Calculated properties

| compound | case | method | remark | result |
|---|---|---|---|---|
| a-InGaZnO₄ | In atom (bonded to 6 O at 2.08 to 2.45 Å), defect-free, melt-quenched sample 7 | DFT (r2SCAN) | such values missed their lab check, which had only other elements; a learned potential made the glass | C_Q(¹¹⁵In) 311 MHz; EFG tensor asymmetry 0.28 |
| amorphous In-Ga oxide (In:Ga = 3:1) | In atom (bonded to 6 O; to 5 O without the defect; 2.81 Å from the defect) at interstitial H (charge +1; as a hydroxyl; nearest metals In at 2.6 Å, In at 2.7 Å, In at 2.8 Å, In at 2.9 Å and In at 3.0 Å) | DFT (r2SCAN) | such values missed their lab check, which had only other elements; a learned potential made the glass; includes a lasting rearrangement of the glass | C_Q(¹¹⁵In) -250 MHz; EFG tensor asymmetry 0.67 |
| amorphous indium gallium oxide with an atomic In:Ga ratio of 1:1 | In atom (bonded to 5 O and 1 H; to 6 O without the defect; 2.02 Å from the defect) at an O vacancy holding one H (charge -1; as H on metal; the missing O was bonded to 3 In and 1 Ga; nearest metals Ga at 1.7 Å, In at 1.8 Å, In at 2.5 Å, Ga at 3.6 Å and Ga at 3.7 Å) | DFT (r2SCAN) | such values missed their lab check, which had only other elements; a learned potential made the glass; metals trap two of the electrons, and in HSE06 such forms are almost never as stable as charge +1 | C_Q(¹¹⁵In) -256 MHz; EFG tensor asymmetry 0.88 |
| amorphous In2O3 | In atom (bonded to 5 O; 2.84 Å from the defect) at interstitial H (charge +1; as a hydroxyl; nearest metals In at 2.7 Å, In at 2.7 Å, In at 2.7 Å, In at 2.8 Å and In at 2.9 Å) | HSE06 on r2SCAN geometries | such values missed their lab check, which had only other elements; a learned potential made the glass | C_Q(¹¹⁵In) -384 MHz |
| amorphous InGaZnO_x (In/Ga/Zn molar ratio 10/1/1) | In atom (bonded to 6 O; 2.97 Å from the defect) at an O vacancy holding two H (charge 0; as two H on metals; the missing O was bonded to 4 In; nearest metals In at 2.1 Å, In at 2.2 Å, In at 2.3 Å, In at 2.3 Å and In at 3.4 Å) | HSE06 on r2SCAN geometries | such values missed their lab check, which had only other elements; a learned potential made the glass | C_Q(¹¹⁵In) -190 MHz |
| amorphous In-Ga-Zn oxide (In:Ga:Zn = 4:1:1) | In atom (bonded to 6 O; 3.44 Å from the defect) at interstitial H (charge -1; as a hydroxyl; nearest metals Zn at 2.3 Å, Ga at 2.5 Å, In at 2.5 Å, Zn at 2.7 Å and Ga at 2.8 Å) | LAK on r2SCAN geometries | such values missed their lab check, which had only other elements; a learned potential made the glass; it may ionize in a larger cell; metals trap two of the electrons, and in HSE06 such forms are almost never as stable as charge +1; the sign means little, as η is near 1 | C_Q(¹¹⁵In) -210 MHz |
| amorphous InGaZnO_x (In/Ga/Zn molar ratio 3/1/1) | In atom (bonded to 5 O and 1 H; to 6 O without the defect; 1.92 Å from the defect) at interstitial H (charge -1; as H on metal; nearest metals In at 1.9 Å, In at 1.9 Å, Ga at 2.7 Å, Zn at 3.0 Å and Zn at 3.0 Å) | DFT (r2SCAN) | such values missed their lab check, which had only other elements; a learned potential made the glass; usually not the lowest form at this charge; includes a lasting rearrangement of the glass | C_Q(¹¹⁵In) -154 MHz; EFG tensor asymmetry 0.61 |
| amorphous InGaZnO_x (In/Ga/Zn molar ratio 5/1/6) | In atom (neighbours O at 2.04, 2.06, 2.06 and 2.06 Å; nearest metal Zn at 3.08 Å; 2.31 Å from the defect) at an O vacancy (charge +2; the missing O was bonded to 2 In and 2 Zn; nearest metals In at 2.2 Å, Zn at 2.2 Å, Zn at 2.2 Å, In at 2.3 Å and Zn at 3.6 Å) | DFT (r2SCAN) | such values missed their lab check, which had only other elements; a learned potential made the glass; includes a lasting rearrangement of the glass | C_Q(¹¹⁵In) 246 MHz; EFG tensor asymmetry 0.47 |
| amorphous InGaZnO_x (In/Ga/Zn molar ratio 2/1/2) | In atom (bonded to 5 O at 2.06 to 2.28 Å), defect-free, melt-quenched sample 4 | DFT (r2SCAN) | such values missed their lab check, which had only other elements; a learned potential made the glass | C_Q(¹¹⁵In) 243 MHz; EFG tensor asymmetry 0.63 |
| amorphous In-Ga-Zn oxide (In:Ga:Zn = 4:2:3) | In atom (bonded to 6 O at 2.08 to 2.46 Å), defect-free, quenched sample 2 | DFT (r2SCAN) | such values missed their lab check, which had only other elements; a learned potential made the glass | C_Q(¹¹⁵In) -193 MHz; EFG tensor asymmetry 0.86 |
| amorphous In-Ga-Zn oxide (In:Ga:Zn = 2:1:1) | In atom (bonded to 5 O; 3.87 Å from the defect) at interstitial H (charge -1; as H on metal; nearest metals Zn at 1.5 Å, Ga at 2.1 Å, In at 2.6 Å, In at 3.2 Å and Ga at 3.5 Å) | HSE06 on r2SCAN geometries | such values missed their lab check, which had only other elements; a learned potential made the glass; usually not the lowest form at this charge | C_Q(¹¹⁵In) -183 MHz |
| amorphous In-Ga-Zn oxide (In:Ga:Zn = 2:2:1) | In atom (bonded to 6 O at 2.07 to 2.44 Å), defect-free, quenched sample 2 | DFT (r2SCAN) | such values missed their lab check, which had only other elements; a learned potential made the glass | C_Q(¹¹⁵In) 227 MHz; EFG tensor asymmetry 0.61 |